Hf2 N5 Nb2 Ta1 (Imm2, No. 44) by r²SCAN => volume 11.0 Å³ per atom
Hf1 N3 Nb1 Ti1 (Imm2, No. 44) by PBE => density of states within about 0.2 eV of the Fermi level 0.364 states/eV per atom
Au1 Ge1 Sc1 (11-20) (P6_3mc, No. 186), 4.4 Å film by PBEsol (remark: doubtful: it includes the strain energy of another functional's geometry) => surface energy 1.39 J/m²
Hf1 N5 Zr4 (I4/m, No. 87), neutral nitrogen interstitial, 30-atom cell, from the pure elements by rev-vdW-DF2 (remark: doubtful: it includes the strain energy of another functional's geometry) => formation energy 2.52 eV